Calculated properties

[ωB97X-D3(BJ)] intermediate in the gas-phase protonolysis reaction Ta(OH)3I2 + H2O → Ta(OH)4I + HI, singlet, whose only reacting bonds are the old H-O and the new Ta-O: H-I bond distance (bond that forms during the reaction) = 2.23 Å, Mayer bond order (MBO) of the H–I bond created during the reaction = 0.29